DFT results

1. Rh₂PdZn₃ in P4/mmm, No. 123: DFT (PBEsol) compression modulus 189 GPa
2. ScZrRuFe in F4̄3m, No. 216: DFT (PBEsol) compression modulus 167 GPa
3. Pd₄Ni₅ in I4/mmm, No. 139: PET-OMat-S (machine-learned potential) compression modulus 179 GPa
4. Y₃ScAl₂N₆ in C2/m, No. 12: r2SCAN meta-GGA compression modulus 166 GPa
5. ScRh4 in I4/m: PET-MAD-S 1.6 (machine-learned potential) compression modulus 187 GPa
6. ordered Ba₀.₅Sr₀.₅LaCo₂O₅ in I4/mmm, No. 139: SevenNet-l3i5 (machine-learned potential) compression modulus 121 GPa
7. Nb₄MnFe₅Al₂ in Amm2, No. 38: PET-OMat-S (machine-learned potential) compression modulus 180 GPa
8. Ta₂MoSi₂C₅ in P3m1, No. 156: PET-MAD-S 1.6 (machine-learned potential) compression modulus 209 GPa
9. ordered Cd₀.₂₅Zn₀.₇₅Se in I4̄2m, No. 121: PET-OMat-S (machine-learned potential) compression modulus 52 GPa
10. Pd4As in P-421c: PET-OMat-S (machine-learned potential) compression modulus 144 GPa
11. Mn₃Cr₄Fe₃CoSi₅ in R3m, No. 160: MACE-MPA-0 (machine-learned potential) compression modulus 173 GPa
12. ScAu₂Zn₂Ga in P3̄m1, No. 164: DFT (PBEsol) compression modulus 107 GPa
13. ordered Cd₀.₆Hg₀.₄S₀.₆Se₀.₄ in C2, No. 5: PET-MAD-S 1.6 (machine-learned potential) compression modulus 53 GPa
14. HfZr2TiN4 in P3m1: DFT (PBEsol) compression modulus 270 GPa
15. ordered CdSn₀.₅Si₀.₅P₂ in I4̄, No. 82: DFT (PBEsol) compression modulus 73 GPa
16. RuCuAl₄ in P4/mmm, No. 123: PET-OMAD-S (machine-learned potential) compression modulus 104 GPa
17. Mg₂CuAs₂O₈ in P1̄, No. 2: SevenNet-l3i5 (machine-learned potential) compression modulus 68 GPa
18. fluorite-type cobalt disilicide in Fm3̄m, No. 225: DFT (PBEsol) compression modulus 196 GPa [experiment: CoSi2 (Fm-3m): bulk modulus 158 GPa (298 K, 660 Å film on Si(100), from fitted C11 and C12, Brillouin scattering)]
19. Zr₃RhN in Cmcm, No. 63: PET-MAD-S 1.6 (machine-learned potential) compression modulus 150 GPa
20. Ti₄Hf₃C₃N₄ in I4mm, No. 107: PET-MAD-S 1.6 (machine-learned potential) compression modulus 238 GPa
21. Sr₂AuP in R3m, No. 160: DFT (PBEsol) (remark: doubtful: it relaxed to a cell whose proportions differ from the given one's by over 8%) compression modulus 34 GPa
22. Zr₆RuSe₂ in P6̄2m, No. 189: HSE12s compression modulus 131 GPa
23. Fe₆Co₃Pt₂Ni in P4mm, No. 99: SevenNet-0 (machine-learned potential) compression modulus 130 GPa
24. Sb₄As₂SeS₂ in C2/m, No. 12: SevenNet-l3i5 (machine-learned potential) (remark: doubtful: it relaxed to a cell whose proportions differ from the given one's by over 8%) compression modulus 19 GPa
25. Sc₂FeIn in P4/mmm, No. 123: PET-OMat-S (machine-learned potential) compression modulus 82 GPa
26. Hf₂ZrFe₆Al₃ in Immm, No. 71: r2SCAN meta-GGA (remark: doubtful) compression modulus 113 GPa
27. Co₅Ge₃ in P6₃/mcm, No. 193: PET-OMat-S (machine-learned potential) compression modulus 149 GPa
28. HfVSe₄ in P2₁/m, No. 11: rVV10 compression modulus 37 GPa
29. Rb₂VCl₃F in Immm, No. 71: MACE-MPA-0 (machine-learned potential) (remark: not the ground state) compression modulus 25 GPa
30. Zr₆N₆TeS₂ in P3̄1m, No. 162: PET-OMAD-S (machine-learned potential) compression modulus 156 GPa
31. ordered Ta₂Mo₀.₅W₀.₅Co₅ in Fmmm, No. 69: PET-OMat-S (machine-learned potential) compression modulus 225 GPa
32. ordered Mg₀.₄Zn₀.₆S₀.₈Se₀.₂ in Cm, No. 8: MACE-MPA-0 (machine-learned potential) compression modulus 61 GPa